Simulation summary

Mo3Al in Pm-3n, free-standing 0.56 nm diameter [100] nanowire, 8 atoms per repeat, as Al2Mo6, 300 K, current along the wire
functional: PBEsol on rescaled r²SCAN geometries
remark: not checked against measurements
ballistic conductance Gb: 4.08 G₀
Sharvin conductance per unit area: 1.30 ×10¹⁵ S/m²
ballistic G/A as a fraction of the bulk value: 2.34
conductivity ratio σ/σ_bulk assuming equal, constant relaxation times: 3.21

bare rutile SnO2(110), ordered monolayer of the carboxylic acid C7H6O2 (R-COOH → RCOO* + H*, R = phenyl, H* on a surface anion), 3.11 molecules per nm², 2 per cell
functional: rev-vdW-DF2
remark: this kind of calculation missed its lab check; sensitive to the slab's thickness; such tilts were far too large
average tilt of the tails away from the perpendicular to the surface: 23 deg

gas-phase ligand-exchange reaction TaF₅ + In(CH₃)₃ → Ta(CH₃)F₄ + In(CH₃)₂F
functional: transition-state theory with Eckart tunneling on ωB97M-V//ωB97X-D3(BJ)
remark: not checked against measurements; in ωB97M-V at 300 °C it's limited by the products' separation, so only an upper bound; overstated, as the saddle lies below the reactants
log10 k at 100 °C (high-pressure limit, k in cm³ molecule⁻¹ s⁻¹): -15.7
log10 k at 200 °C (high-pressure limit, k in cm³ molecule⁻¹ s⁻¹): -14.2
log10 k at 300 °C (high-pressure limit, k in cm³ molecule⁻¹ s⁻¹): -13.3
log10 k at 400 °C (high-pressure limit, k in cm³ molecule⁻¹ s⁻¹): -12.7

C-type Dy₂O₃, Ca substitutional on Dy (Ca_{Dy}), Wyckoff 8a site, 6-fold coordinated by O, mean neighbour distance 2.28 Å
functional: HSE06
remark: the host's gap may be too narrow; not checked against measurements; 4f levels left out
trap level Et − Ev (+1/-1): 0.76 eV
trap depth Ec − Et (+1/-1): 4.70 eV

clean Ta(110) surface, surface Ta atom (bonded to 10 Ta, and to 2 O of the adsorbate; 0.1 Å above the adsorbate-free surface's top heavy atom) beside reacted H2O2 (split into 2 × OH (on Ta)), areal coverage of 0.81 per square nanometer
functional: RPBE ΔSCF on r²SCAN+rVV10 geometries
remark: other products may be lower
EB(Ta 4f7/2) (EF = 0, calibrated to one experimental line): 22.33 eV
ΔEB(Ta 4f7/2) relative to the substrate line: 0.76 eV

a 4-layer stack of GaS in AbbA CaaC AbbA BaaB stacking, sites lettered from the bottom, anions in capitals
functional: r²SCAN+rVV10
van der Waals gap between the facing atomic planes of layers 1 and 2 from the bottom: 3.186 angstrom
van der Waals gap between the facing atomic planes of layers 2 and 3 from the bottom: 3.181 angstrom
van der Waals gap between the facing atomic planes of layers 3 and 4 from the bottom: 3.208 angstrom

clean Cu(111) surface, surface Cu atom (bonded to 9 Cu, and to O of the adsorbate; 0.2 Å above the adsorbate-free surface's top heavy atom; one of 2 alike) beside intact adsorbed Hf(OtBu)4, areal coverage of 0.67 per square nanometer
functional: PBEsol ΔSCF on r²SCAN+rVV10 geometries
remark: its lab check passed, but had no case like this
EB(Cu 2p3/2) (EF = 0, calibrated to one experimental line): 932.40 eV
ΔEB(Cu 2p3/2) relative to the substrate line: -0.41 eV

initially bare Mo(110), then modified (added N: 4.8 per nm²), recoil ejection of MoN from the surface, kick along the outward normal to the group MoN as a whole with ligands that it shared with its neighbours, which has 10 Mo-Mo, 1 Mo-N and 2 N-Mo bonds to the surface and whose Mo lies 0.94 Å below the highest atom, 0.84 nm² cell at 0 K
functional: RPBE on r²SCAN geometries
remark: the same calculation in r2SCAN missed its lab check on differences between elements' cohesive energies
unrelaxed removal energy of neutral MoN (all atoms fixed): 10.13 eV

m-Hf₀.₅Zr₀.₅O₂ (110) slab in vacuum (P21/c, 8 cation layers), Hf/Zr/Hf/Zr plane sequence, 1 O replaced per side per 38 Å² cell, with 2 Cl for every O removed
functional: r²SCAN+rVV10
remark: not checked against measurements
effective CN in cation plane 1, counted from the surface of higher vacuum energy: 5.9
effective CN in cation plane 2, counted from the surface of higher vacuum energy: 6.7
effective CN in cation plane 3, counted from the surface of higher vacuum energy: 6.7
effective CN in cation plane 4, counted from the surface of higher vacuum energy: 6.7
effective CN in cation plane 5, counted from the surface of higher vacuum energy: 6.7
effective CN in cation plane 6, counted from the surface of higher vacuum energy: 6.7

clean Co(0001) surface, F atom (bonded to Hf, and to Co of the surface; one of 2 alike) of intact adsorbed HfF4, areal coverage of 1.19 per square nanometer
functional: r²SCAN ΔSCF on r²SCAN+rVV10 geometries
remark: its lab check passed, but had no case like this
EB(F 1s) (EF = 0, calibrated to one experimental line): 684.09 eV

AlH(CH₃)₂* → AlH(CH₃)* + CH₃* on I-precovered, Al-terminated Al₃Ta(110) (5.7 I/nm²), in-plane cell area 1.4 nm²
functional: optB88-vdW//rev-vdW-DF2
remark: the same calculation in rev-vdW-DF2 missed its lab check on clean surfaces' barriers; the layer rearranges into a higher form than its reference, and a lower one may exist; any barrier to entering the layer is left out; only an estimate, as no saddle converged; further bonds break past the saddle
ETS relative to the gas-phase reactant: -1.07 eV

bare MgO(100), one impact of a neutral 50 eV Ar atom, incident along the normal, on a line that passes 1.09 Å from O at the top and 1.11 Å from Mg at the top, slab at 0 K
functional: r²SCAN molecular dynamics
remark: one trajectory, not a mean
maximum depth d_max of Ar below the topmost host atom (negative above it): 1.10 angstrom
projectile–Mg distance of closest approach: 1.52 angstrom
projectile–O distance of closest approach: 1.60 angstrom